Task: estimate the RPBE//rev-vdW-DF2 result for the reaction Rh(EtCp)(chd)* + O* → Rh(cyclo[C(CHCH3)CHCHCHCH])(chd)* + OH* on Rh(100) (chd: 1,3-cyclohexadiene).
Answer: activation barrier with respect to the separately adsorbed reactants 0.78 eV

Task: estimate the RPBE//rev-vdW-DF2 result for c-[CCCH2CH2CCH(O)CH2CH2]* + O* → c-[CCCH2CH2CH(O)CCH2CH]* + OH* on Ir(100).
Answer: activation barrier with respect to the separately adsorbed reactants 1.78 eV